[r²SCAN] NiIr3Si2 [P2_1/m]: formation enthalpy = -0.52 eV atom⁻¹
[r²SCAN] Mg2Mn6CN [P4/mmm]: maximum local magnetic moment = 3.27 μB, magnetisation μ0M = 1.28 T, absolute value of the spin polarization at EF = 8 %, lowest energy among non-FM spin configurations, referenced to FM = -24 meV per magnetic atom
[HSE06, on the structure from r2SCAN+U] NaGdTiO4 [Pbcm]: optical dielectric constant = 3.87
[r2SCAN, Reuss's bound at 300 K] CaRh6Si3As [P-6m2]: r2SCAN Reuss-averaged bulk modulus at 300 K = 191.9 GPa
[r2SCAN+rVV10] AgNb2Se4 [P3m1]: magnetic moment per atom = 0.00 μB/atom
[r²SCAN] Y5BS4 [C2/m]: volume per atom = 21.0 A^3/atom
[r²SCAN] BaFeN2 [Cmce]: volume per atom = 15.8 A^3/atom
[r2SCAN, with independent particles] A15 Zr3Sn [Pm-3n]: imaginary part of the film's refractive index at 193 nm = 2.19, film RI at 193 nm = 1.81